First-principles data

Task: estimate the LC-ωPBE-D3(BJ)/SMD//B3LYP-D4 with no outer waters result for the aqueous conversion of [Zr(O2)(OH)2(H2O)2] (roughly trigonal prismatic, singlet, ligand bound by 2 O) to [Zr(HO2)(OH)3(H2O)] (octahedral, singlet, ligand bound by 1 O and 1 OH, protonated at coordinated O) (balanced by liquid water; ligand, in any protonation state: peroxide) (remark: not checked against measurements).
Answer: ΔG°(25 °C) 7.4 kJ mol⁻¹

Task: estimate the HSE06 ΔSCF on r²SCAN+rVV10 geometries result for a surface Hf atom (bonded to 6 O, and to S of the adsorbate; 1.6 Å below the adsorbate-free surface's top heavy atom) beside intact adsorbed thiophene on hydroxylated monoclinic HfO2(-111), with 2.3 terminal OH and 2.3 bridging OH per nm² (coverage 0.76 per nm²) (remark: its lab check passed, but had no case like this; less sure for a transition metal in a compound).
Answer: XPS chemical shift of Hf 4f7/2 from the substrate component 0.23 eV

Task: estimate the optB88-vdW//r²SCAN+rVV10 result for the reaction Mo(PhEt)2 → Mo(PhEt)* + PhEt* (Mo(PhEt)2 = bis(ethylbenzene)molybdenum) on clean Mo(110) (surface cell area 1.12 nm²) (remark: not checked against measurements; a structure isn't fully relaxed).
Answer: reaction energy from the separated reactants to the adsorbed products -4.61 eV

Q: What does r²SCAN give for a Ga atom (bonded to 4 O; 3.13 Å from the defect) at interstitial H (charge -1; as H on metal; nearest metals Zn at 1.7 Å, Zn at 1.9 Å, In at 2.2 Å, Ga at 2.7 Å and Ga at 3.1 Å) in a-InGaZnO₄ (cooling rate 3 K/ps) (remark: not checked against measurements; a learned potential made the glass; usually not the lowest form at this charge; includes a lasting rearrangement of the glass; without the cell's charged background, about 0.2 eV higher per unit of positive charge; with the core hole its sign may differ)?
A: The initial-state ΔBE(Ga 1s) vs. the Ga mean in the defect-free film is -0.33 eV and the initial-state gallium 1s core-electron binding energy minus that of the same atom without the defect is 0.11 eV.

Task: estimate the transition-state theory on r²SCAN+rVV10 result for one Kr atom in hydrogenated amorphous silicon carbonitride (SiCN:H) with 21% H (modelled as Si46N32C26H28) (at one cell's bottleneck, in a ring of 6 Si, 3 C and 3 N atoms, centred 1.18 Å from the nearest atom of the undisturbed glass, closest contact Kr to H 2.02 Å) (remark: not checked against measurements; the glass is a bond-switching model; uncertain by an order of magnitude or more; a real film may be far more permeable).
Answer: common logarithm of that cell's permeation coefficient in mol/(m s Pa) for a dilute gas at 25 °C -114.4, common logarithm of that cell's permeation coefficient in mol/(m s Pa) for a dilute gas at 200 °C -77.5 and common logarithm of that cell's permeation coefficient in mol/(m s Pa) for a dilute gas at 400 °C -58.9

Task: estimate the PBEsol ΔSCF on r²SCAN+rVV10 geometries result for a Si atom (in C5H16NSi2; bonded to N and 3 C) of reacted SiMe3(NHSiMe3) (split into C5H16NSi2 (on Ru) and CH3 (on Ru)) on clean Ru(0001) (at a coverage of 0.99/nm²) (remark: its lab check passed, but had no case like this; other products may be lower).
Answer: Si 2p3/2 core-level binding energy relative to EF (calibrated against one experimental peak) 100.74 eV

Q: What does r²SCAN give for a periodically ordered alloy containing 1 Ge_Si per 16 Si lattice sites in silicon (Si) in Fd3̄m (F4̄3m Si₁₅Ge cell, zero net charge, [111] tensile loading, transverse and shear stresses relaxed)?
A: The lateral strain ε_lat parallel to [11̄0] at 15% axial extension is -1.4 %, the lateral strain ε_lat parallel to [11̄0] at 17.5% axial extension is -1.6 %, the lateral strain ε_lat parallel to [11̄0] at 20% axial extension is -1.7 % and the lateral strain ε_lat parallel to [11̄0] at 22.5% axial extension is -1.7 %.

Task: estimate the binary-encounter-Bethe (BEB) theory on Hartree-Fock orbitals with an ωB97M-V threshold result for gaseous BMe(PH3) (name: methyl(phosphine)boron) (remark: not checked against measurements; a ground state's spin is unsure).
Answer: electron-impact total ionization cross section (TICS) at 50 eV 10.2 Å², electron-impact total ionization cross section (TICS) at 70 eV 10.3 Å², electron-impact total ionization cross section (TICS) at 100 eV 9.66 Å², electron-impact total ionization cross section (TICS) at 200 eV 7.25 Å², electron-impact total ionization cross section (TICS) at 500 eV 4.08 Å² and electron-impact total ionization cross section (TICS) at 1000 eV 2.43 Å²

Q: What does ωB97X-D3(BJ) give for the gas-phase formation of NiHCl and SiH₃SiH₂Cl from NiCl₂ and Si₂H₆ via ligand exchange?
A: The reaction entropy change ΔS at 298 K and a pressure of 1 bar is 31.5 J/(mol K) and the zero-point vibrational energy contribution to the heat of reaction is -4.7 kJ mol⁻¹.

Q: What does LAK on r²SCAN geometries give for an O atom (bonded to 1 Ga and 2 Zn at 1.84 to 1.92 Å) in amorphous Ga-Zn-O with Ga:Zn = 1:2 (quenched sample no. 1, free of defects) (remark: such values missed their lab check; a learned potential made the glass)?
A: The ¹⁷O C_Q is 3.44 MHz.

Q: What does r²SCAN-D4//ωB97X-D3(BJ) give for gaseous Ir(PH3) (name: (phosphine)iridium) (remark: not checked against measurements; a ground state's spin is unsure)?
A: The adiabatic EA is 0.79 eV and the vertical detachment energy (VDE) of the anion is 0.85 eV.

Q: What does r²SCAN molecular dynamics give for a recoiling S atom in WS2 (2H polytype, bonded to 3 W, 150-atom cell at 0 K, at r2SCAN+rVV10's lattice, kicked about 3° off the line of one of its bonds, away from that neighbour, 98° from pointing at a bonded neighbour, 133° from the c axis, on a line that passes 0.3 Å from the S atom 4.8 Å ahead, one trajectory after a recoil of 9.95 eV)?
A: The potential energy relative to the perfect crystal at 40.23 fs is 7.81 eV, the potential energy relative to the perfect crystal at 60.65 fs is 9.08 eV, the potential energy relative to the perfect crystal at 87.19 fs is 8.78 eV, the potential energy relative to the perfect crystal at 134.95 fs is 7.77 eV, the potential energy relative to the perfect crystal at 198.59 fs is 8.07 eV and the potential energy relative to the perfect crystal at 294.13 fs is 8.61 eV.

Task: estimate the PW6B95-D3(BJ)//ωB97X-D3(BJ) result for the product complex of the gas-phase silylation Ru(Me-amd)2(CO)2 + SiH4 → Ru(Me-amd)(SiH3)(CO)2 + HMe-amd (singlet; HMe-amd: N,N'-dimethylacetamidine, Me-amd: N,N'-dimethylacetamidinate) (remark: not checked against measurements).
Answer: H_rel (298 K, separated reactants as zero) -89.9 kJ mol⁻¹

Task: estimate the optB88-vdW//rev-vdW-DF2 result for AlH₂(N(CH₃)₂)* → AlH(N(CH₃)₂)* + H* on Al/Ir-terminated IrAl(110) (remark: this method puts whole depositions too far uphill; a bond is so stretched that an adsorbate may be little more than its pieces).
Answer: ΔE_rxn (species adsorbed separately) -0.22 eV

Q: What does HSE06 ΔSCF on r²SCAN+rVV10 geometries give for a surface O atom (bonded to H, and to P of the adsorbate; donating an H bond to O; 2.2 Å above the adsorbate-free surface's top heavy atom) beside reacted PF5 (split into F4HOP (with OH from the slab, with no bond to the surface) and F (on Al)) on hydroxyl-terminated α-Al₂O₃(0001) at a bridging OH coverage of 15.3 nm⁻² (at a coverage of 0.73/nm²) (remark: its lab check passed, but had no case like this; other products may be lower)?
A: The O 1s XPS binding energy referred to the vacuum level of the surface before adsorption and calibrated to a single measured peak is 537.82 eV and the XPS chemical shift of O 1s from the substrate component is 3.67 eV.

Task: estimate the HSE result for Hᵢ-N_O in alpha-quartz silica in P3₂21 (ground-state structure at each charge state q) (remark: not checked against measurements).
Answer: algebraically smallest eigenvalue of Pij, the elastic dipole tensor, in the 0 charge state (positive if the crystal expands) -0.4 eV, middle principal value of the elastic dipole tensor Pij at q = 0 (positive = expands the crystal) 0.3 eV and largest principal value of the elastic dipole tensor in charge state 0 (positive for lattice expansion) 3.6 eV

Q: What does r²SCAN give for an O atom (bonded to 2 In and 2 Zn at 1.90 to 2.18 Å) in In-Ga-Zn oxide (amorphous, 3:1:2 metal atomic ratio) (quenched sample no. 6, free of defects) (remark: such values missed their lab check; a learned potential made the glass; the sign means little, as η is near 1)?
A: The ¹⁷O C_Q is -2.27 MHz and the η (EFG) is 0.95.

Task: estimate the HSE06 on r²SCAN+rVV10 geometries result for TiO₂:Al (rutile, 4 Al_Ti + 2 V_O in 12 f.u.) (lowest in energy of the arrangements tried, cell shape and volume relaxed) (remark: not checked against measurements).
Answer: energy relative to 0.667 rutile TiO2 + 0.167 corundum Al2O3 240.1 meV per formula unit

Task: estimate the r²SCAN result for the point defect Moᵢ in tetragonal zirconia (remark: the spin is unsure; a lower state may be missing).
Answer: number of singly occupied orbitals in the +6 charge state 0.0, number of singly occupied orbitals in the +5 charge state 1, number of singly occupied orbitals in the +3 charge state 1 and number of singly occupied orbitals in the +2 charge state 0.0

Q: What does ωB97X-D3(BJ) give for the post-reaction complex of the ligand exchange MoO₂F₂ + Al(CH₃)₂Cl → MoO₂ClF + Al(CH₃)₂F in the gas phase (S = 0)?
A: The Al-F bond distance (bond that forms during the reaction) is 1.78 angstrom and the Al-F Mayer bond order (bond formed by the reaction) is 0.66.

Q: What does r²SCAN give for an extra Pt atom in amorphous Ti42C17N41 (relaxed from the largest voids, mean over sites) (remark: this method missed its lab check; a learned potential made the glass; the glass settled further at some sites; some hops end in hardly any well; single hops understate the barrier to diffusion)?
A: The smallest single-jump activation barrier is 1.03 eV and the solution energy at the saddle point of the lowest-barrier hop, relative to bulk Pt is 1.44 eV.

Q: What does r²SCAN give for KHg2-type SrAl₂ (geometry optimized at the r²SCAN level, axis convention a < c < b)?
A: The Fermi velocity averaged over the Fermi surface is 6.43 ×10⁵ m/s.

Task: estimate the r²SCAN + Landauer transport result for the Si impurity in the coherent twin boundary (Σ3 [11̄0](111) symmetric tilt) of FCC Ir (substitutional at Ir site, 3.12 solute atoms/nm²) (remark: this method missed its lab check on pure metals' clean boundaries; may not be converged).
Answer: solute-induced increase in specific grain boundary resistance 0.305 fΩ m², resistance–area product (RA) 0.403 fΩ m², electron reflection coefficient R (mean) 43.2 % and Landauer conductance per unit area 1.072 ×10¹⁵ S/m²

Task: estimate the binary-encounter-Bethe (BEB) theory on Hartree-Fock orbitals with an ωB97M-V threshold result for gaseous SiCl4 (name: silicon tetrachloride) (remark: not checked against measurements).
Answer: electron collisional ionisation rate coefficient in a Maxwellian plasma with kT_e = 2 eV 1.7e-16 m³/s, electron collisional ionisation rate coefficient in a Maxwellian plasma with kT_e = 3 eV 1.9e-15 m³/s, electron collisional ionisation rate coefficient in a Maxwellian plasma with kT_e = 5 eV 1.6e-14 m³/s and electron collisional ionisation rate coefficient in a Maxwellian plasma with kT_e = 10 eV 9.3e-14 m³/s

Task: estimate the HSE result for the point defect P_As in cubic boron arsenide.
Answer: single stable charge state of the dopant 0.00 e

Task: estimate the PBE0-D3(BJ) result for the gas-phase reaction H2O → OH + H (remark: not checked against measurements).
Answer: enthalpy of reaction at 298 K 479.1 kJ mol⁻¹ and ΔrS at 298 K, 1 bar 110 J/(mol K)

Q: What does ωB97M-V/SMD//B3LYP-D4 give for the aqueous cleavage of the Si-O bond of Si(C3H7)(OH)2-OSiH3 (a cluster model of a low-k film or a silane's monolayer) by HF (with 3 extra explicit water molecules and 1 M etchant, via an associative route) (remark: this method missed its lab check)?
A: The Gibbs free energy barrier at 25 °C (largest rise from the reactants or any preceding minimum) is 64.6 kJ mol⁻¹, the common logarithm of the transition-state theory (TST) rate per bond per second in 1 molar etchant at 25 °C is 1.5 and the log10 of the bimolecular Eyring rate constant per bond (L mol⁻¹ s⁻¹, 25 °C, dilute limit) is 1.5.

Task: estimate the LAK on r²SCAN geometries result for an O atom (bonded to 1 In, 1 Ga and 1 Zn; to 1 In, 1 Ga and 2 Zn without the defect; 3.25 Å from the defect) at interstitial H (charge -1; as a hydroxyl; nearest metals Ga at 2.4 Å, Zn at 2.6 Å, In at 2.8 Å, In at 2.9 Å and Ga at 3.2 Å) in In-Ga-Zn oxide (amorphous, 1:4:1 metal atomic ratio) (remark: such values missed their lab check; a learned potential made the glass; metals trap two of the electrons, and in HSE06 such forms are almost never as stable as charge +1).
Answer: ¹⁷O C_Q 4.66 MHz

Task: estimate the r²SCAN+rVV10 result for rutile-structured TiO₂ with Ti-site Zr substitution (1 in 8 f.u.) (coherent (101) epitaxy on SnO₂, film symmetry P1, in the basis of the undistorted rutile cell) (remark: this method missed its lab check; for one orientation of the dopants; the cell is polar, so this may be a frozen ferroelectric's response; r2SCAN+rVV10 missed a lab check of how strain shifts anatase's soft mode; undoped rutile TiO2 comes out much too soft).
Answer: ω_soft (E ∥ a) 68 cm-1, soft-mode frequency (E ∥ b) 43 cm-1, frequency of the soft mode polarized along c 88 cm-1, Δε_soft/ε_ion along a 0.11, soft-mode dielectric strength normalised to the sum over all polar phonons (E ∥ b) 0.39 and soft-mode share of the c-axis lattice permittivity 0.45

Task: estimate the LAK result for Li1 Pt7 in Fm3̄m (remark: not checked against measurements).
Answer: areal ballistic conductance for transport normal to the (001) plane 1.37 ×10¹⁵ S/m², areal ballistic conductance for transport normal to the (110) plane 1.37 ×10¹⁵ S/m², areal ballistic conductance for transport normal to the (111) plane 1.29 ×10¹⁵ S/m² and ballistic conductance per area, mean over all planes 1.37 ×10¹⁵ S/m²

Task: estimate the CCSD(T)//ωB97X-D3(BJ) result for the gas-phase dissociative electron attachment e⁻ + AlH(tBu) → Al(tBu) + H⁻ (remark: not checked against measurements).
Answer: minimum energy thermochemically required for the reaction at 0 K 1.24 eV

Task: estimate the rev-vdW-DF2//r²SCAN+rVV10 result for the etch step *OH + *OH → *O + H2O(g) (H2O forming from OH and a neighbouring OH; once the site has reacted with 2 HF) on pristine rutile TiO₂(110) (1.15 nm² supercell) (remark: not checked against measurements; sensitive to the slab's thickness; the initial surface may have a lower form).
Answer: energy change of reaction through to fully separated products 1.85 eV and reaction energy with the products still adsorbed 0.40 eV